First-principles data

According to HSE06 hybrid DFT, an O vacancy near the interface of amorphous HfO2 on amorphous In2O3 (0.6 Å into the amorphous In2O3 from interface 1) (remark: one site in one model; one charge is only metastable; includes a wider rearrangement of the stack; a lower structure may be missing; this method missed its lab check) has a transition level above valence band of amorphous In2O3 (+2/+1) of 3.78 eV.